Simulation summary

tetragonal Hf2Pt3Pd in P4mm, #99, (110) face, 7.2-Å-thick slab; HSE; calculated electronic band gap 0.00 eV
hexagonal Nb3AsSe3 in P63/m, #176, Pb dopant on an As site (Pb_{As}), on 1 of 4 sublattice sites; SG4 (remark: doubtful: it includes the strain energy of another functional's geometry); substitution energy E_sub 2.99 eV
cubic CrIrGa2 in Fm-3m, #225, (110) face, 10.7-Å-thick slab; MS-B86bl; work function φ 4.65 eV
monoclinic Pb5SSe2Te2 in Cm, #8, Na dopant on a Pb site (Na_{Pb}) (next to 2 S, 1 Se and 3 Te), on 1 of 15 sublattice sites; r²SCAN; calculated highest occupied to lowest unoccupied eigenvalue gap 0.000 eV
monoclinic Mg2Si3O8 in C2/m, #12, (110) face, 4.7-Å-thick slab; HISS; calculated electronic band gap 6.92 eV
tetragonal ordered Hf0.2Ti0.8C in I4/mmm, #139, (110) face, 6.6-Å-thick slab; GGA-PBEsol; work function φ 4.33 eV
tetragonal MgBi2O6 in P42/mnm, #136, (001) face, 9.8-Å-thick slab; MVS; IP 7.05 eV
trigonal ZrMoWO8 in P3m1, #156; PET-OMat-S+D3(BJ) (machine-learned potential); atomic volume 16.9 Å³ per atom
tetragonal Pd4S in P-421c, #114; TM; formation enthalpy -0.21 eV per atom; vs experimental value: formation enthalpy = -16.5 kcal/mol, or -0.143 eV/atom (298 K)
tetragonal Hf3Co2Cu in P4/mmm, #123, (110) face, 4.4-Å-thick slab; r²SCAN; calculated electronic band gap 0.00 eV
tetragonal Y4CSn2 in I4/mmm, #139, neutral vacant Y site (Va_{Y}) (10-fold site), 35 atoms per supercell, pure elements as reference; r²SCAN; formation energy 3.79 eV
MgHfNi2Bi2 in I-42d; PET-OMat-S+D3(BJ) (machine-learned potential) (remark: without LO-TO splitting); highest-frequency Γ mode without LO–TO splitting 245 cm-1
La5Ge2Te in Fmmm; TM; electronic density of states near the Fermi level (within about 0.4 eV) 1.141 states/eV per atom
cubic V2MoCr in Fm-3m, #225, (110) face, 8.4-Å-thick slab; r²SCAN; electronic density of states near the Fermi level (within about 0.2 eV) 1.037 states/eV per atom
MoNi4 in I4/m, (100) surface, 5.7 Å film; SevenNet-l3i5 (machine-learned potential); γ_surf 2.62 J/m²
triclinic MnBi2Te4 in P-1, #2, Sn dopant on a Bi site (Sn_{Bi}) (6-fold site), on 1 of 8 sublattice sites; GGA-PBEsol (remark: not the ground state); cell spin magnetic moment 19 μB; largest single-site spin moment (m_max) 4.150 μB